First-principles data

Q: What does r2SCAN+rVV10 on rev-vdW-DF2 geometries give for an ordered monolayer of the thiol C11H24OS (R-SH → RS* + ½ H2, R = 11-hydroxyundecyl) on adsorbate-free Ni(111) surface (4.81 molecules/nm², 1 per cell) (remark: not checked against measurements; uncertain by about 0.2 μB)?
A: The change in slab spin moment due to the molecular overlayer (ferromagnetic state) is -0.4 μB per molecule.

Q: What does optB88-vdW on rev-vdW-DF2 geometries give for an ordered monolayer of the phosphonic acid C6H6F9O3P (R-PO(OH)2 → RPO3H* + ½ H2, R = 1H,1H,2H,2H-perfluorohexyl) on adsorbate-free Co(0001) surface (2.72 molecules/nm², 1 per cell) (remark: not checked against measurements; uncertain by about 0.2 μB)?
A: The change in slab spin moment due to the molecular overlayer (ferromagnetic state) is 0.0 μB per molecule.